{"formula": "platinum diselenide", "sg": "#166", "xc": "r2SCAN+rVV10", "formation energy [eV/atom]": -0.44}
{"formula": "HfTiS2Se2", "sg": "#6", "xc": "PET-OMAD-S (machine-learned potential)", "remark": "doubtful: it includes the strain energy of another functional's geometry", "formation energy [eV/atom]": -1.34}
{"formula": "MoSi2-type Ti2Pd", "sg": "#139", "xc": "TM", "remark": "doubtful: it includes the strain energy of another functional's geometry", "formation energy [eV/atom]": -0.42}
{"formula": "BaCuBiSe3", "sg": "#11", "xc": "LDA", "remark": "doubtful: it includes the strain energy of another functional's geometry", "formation energy [eV/atom]": -0.87}
{"formula": "Sc4NiCu3", "sg": "#123", "xc": "HSE06", "remark": "doubtful: it includes the strain energy of another functional's geometry", "formation energy [eV/atom]": -0.33}
{"formula": "Cu4In5Sn3", "sg": "#121", "xc": "PBEsol", "formation energy [eV/atom]": -0.04}
{"formula": "Ir3Rh3TiAl", "sg": "#69", "xc": "LAK", "remark": "doubtful: it includes the strain energy of another functional's geometry", "formation energy [eV/atom]": -0.57}
{"formula": "Rb5CuBiSb", "sg": "#160", "xc": "r2SCAN", "formation energy [eV/atom]": -0.43}
{"formula": "HfTiSi", "sg": "#189", "xc": "r2SCAN+SOC", "formation energy [eV/atom]": -0.80}
{"formula": "Ca2SnS2O2", "sg": "#55", "xc": "HSE06", "formation energy [eV/atom]": -1.81}
{"formula": "Sc2InGaO6", "sg": "#148", "xc": "AM05", "formation energy [eV/atom]": -2.55}
{"formula": "IrSn2", "sg": "#225", "xc": "r2SCAN", "formation energy [eV/atom]": -0.30}
{"formula": "Be2Zn3SSe4", "sg": "#119", "xc": "r2SCAN+rVV10", "formation energy [eV/atom]": -0.89}
{"formula": "RhPt2Ni5", "sg": "#139", "xc": "PBEsol", "formation energy [eV/atom]": -0.03}
{"formula": "Zr3Sn", "sg": "#221", "xc": "r2SCAN", "formation energy [eV/atom]": -0.41}
{"formula": "Ca2ZnNSb", "sg": "P21/m", "xc": "WC", "formation energy [eV/atom]": -0.93}
{"formula": "PtSiS3", "sg": "C2/m", "xc": "rev-vdW-DF2", "formation energy [eV/atom]": -0.61}
{"formula": "BaRhIrSn2", "sg": "#119", "xc": "r2SCAN", "formation energy [eV/atom]": -0.57}
{"formula": "Sn2AsTe", "sg": "#160", "xc": "vdW-DF-cx", "remark": "doubtful: it includes the strain energy of another functional's geometry", "formation energy [eV/atom]": -0.14}
{"formula": "Sc4HfN4", "sg": "#87", "xc": "LAK", "remark": "doubtful: it includes the strain energy of another functional's geometry", "formation energy [eV/atom]": -1.81}
{"formula": "scheelite-type yttrium orthovanadate", "xc": "AM05", "remark": "doubtful: it includes the strain energy of another functional's geometry", "formation energy [eV/atom]": -2.99}
{"formula": "LaNpAu4Ge4", "sg": "Cmmm", "xc": "r2SCAN", "formation energy [eV/atom]": -0.26}
{"formula": "SnGeBi2Se5", "sg": "#8", "xc": "PET-OMAD-S (machine-learned potential)", "formation energy [eV/atom]": -0.33}
{"formula": "HfSnO4", "sg": "#30", "xc": "TPSS", "remark": "doubtful: it includes the strain energy of another functional's geometry", "formation energy [eV/atom]": -2.63}